First-principles data

When CdZn3S3Se (R3m) (+3% shear strain between [0001] and [11-20]) is calculated with r²SCAN (remark: without LO-TO splitting), the highest zone-center phonon frequency is 338 cm-1. When ordered Mg0.2Zn0.8S0.6Te0.4 (Imm2, #44) (under uniaxial strain of -2% in the [100] direction) is calculated with GGA-PBEsol (remark: without LO-TO splitting), the highest zone-center phonon frequency is 354 cm-1. When MgC2 (P42/mnm) (-0.5% biaxial strain in the (001) plane) is calculated with DFT-LDA (remark: without LO-TO splitting), the highest zone-center phonon frequency is 1989 cm-1. We ran SOGGA on GeSb3 (R-3m, #166) (remark: doubtful: it relaxed to a cell whose proportions differ from the given one's by over 8%; without LO-TO splitting) and found that its highest zone-center phonon frequency is 131 cm-1. We ran r²SCAN on GeSi7C2 (R3m) (-1% biaxial strain in the (0001) plane) (remark: without LO-TO splitting) and found that its highest zone-center phonon frequency is 755 cm-1. When hcp Ar (P63/mmc) (at 2 GPa) is calculated with rVV10 (remark: doubtful: two programs disagree under rVV10; without LO-TO splitting), the highest zone-center phonon frequency is 141 cm-1. We ran GGA-PBEsol on CoCN2 (P63/mmc) (remark: without LO-TO splitting) and found that its highest zone-center phonon frequency is 1935 cm-1. When CdAgCsO2 (C2/m, #12) is calculated with GGA-PBEsol (remark: without LO-TO splitting), the highest zone-center phonon frequency is 422 cm-1. We ran r²SCAN on ordered Ga0.5Al0.5As0.25Sb0.75 (Cm, #8) (remark: without LO-TO splitting) and found that its highest zone-center phonon frequency is 336 cm-1. When GaGd3O (Pm-3m, #221) (under uniaxial strain of -2.4% in the [001] direction) is calculated with r²SCAN (remark: not the ground state; without LO-TO splitting), the highest zone-center phonon frequency is 409 cm-1. We ran MACE-MPA-0 (machine-learned potential) on Ru4W3Ta2 (P-3m1, #164) (remark: without LO-TO splitting) and found that its highest zone-center phonon frequency is 177 cm-1. When NbLi3O4 (I-42m, #121) is calculated with AM05 (remark: without LO-TO splitting), the highest zone-center phonon frequency is 813 cm-1. When Y2Se3 (C2/m, #12) ((001) in-plane biaxial strain of +3%, no out-of-plane cell relaxation) is calculated with HSE (remark: without LO-TO splitting), the highest zone-center phonon frequency is 216 cm-1. When Li3UO4 (I4/mmm) (+1% uniaxial strain along [100]) is calculated with PET-OMat-S (machine-learned potential) (remark: without LO-TO splitting), the highest zone-center phonon frequency is 595 cm-1. When Ni2CaP2 (I4/mmm, #139) is calculated with HSE (remark: without LO-TO splitting), the highest zone-center phonon frequency is 372 cm-1. When LuY2LaO6 (P3m1, #156) ((0001) biaxial strain, ε = -1%) is calculated with GGA-PBEsol (remark: without LO-TO splitting), the highest zone-center phonon frequency is 544 cm-1.